First-principles data

According to DFT-HSE06, barium magnesium carbonate (R-3c, no. 167) has a calculated band gap of 6.28 eV. According to DFT-r2SCAN, RbSr2NpO6 (P21/c, no. 14) has a calculated band gap of 1.45 eV. According to DFT-r2SCAN, RuCu2Zn8 (C2/m, no. 12) has a calculated band gap of 0.00 eV. According to r2SCAN+rVV10, stannic fluoride (P21/c, no. 14) has a calculated band gap of 4.42 eV. According to DFT-HSE06, Al7BN8 (Cm, no. 8) has a calculated band gap of 5.08 eV. At the r2SCAN+U level, SrCo3(CO3)4 (R3, no. 146) shows a calculated band gap of 3.46 eV. According to DFT-HSE06, KBi3O4Cl2 (Amm2) has a calculated band gap of 3.55 eV. According to DFT-HSE06, KNp2Cl8 (P-1, no. 2) has a calculated band gap of 0.47 eV. At the DFT-HSE06 level, LaMoN3 (Ama2, no. 40) shows a calculated band gap of 1.84 eV. At the DFT-HSE06 level, AuSb2F12 (P-1, no. 2) shows a calculated band gap of 3.22 eV. At the DFT-HSE06 level, Sc2V4O9 (P2/c, no. 13) shows a calculated band gap of 2.37 eV. At the r2SCAN+U level, BaCo(SO4)2 (P-1, no. 2) shows a calculated band gap of 3.81 eV. At the DFT-HSE06 level, Zn2(SeO4)(TeO3) (P21, no. 4) shows a calculated band gap of 5.27 eV. At the r2SCAN+rVV10 level, PtTeI2 (P21/m) shows a calculated band gap of 0.00 eV. According to DFT-HSE06, Mg2FeO3 (Cm, no. 8) has a calculated band gap of 3.38 eV. According to DFT-HSE06, nickel(II) metavanadate (P-31m, no. 162) has a calculated band gap of 2.59 eV.